Calculated properties

Task: estimate the r²SCAN+rVV10 result for orthorhombic Ca₂HgN in Cmcm, No. 63.
Answer: transparency bandwidth above the lowest plasmon energy 0.00 eV, hyperbolic window width ΔE 0.51 eV, metric chroma (C*) 7, lightness L* 65, CIELAB red–green component 7 and b* color value (+ yellow, − blue) 1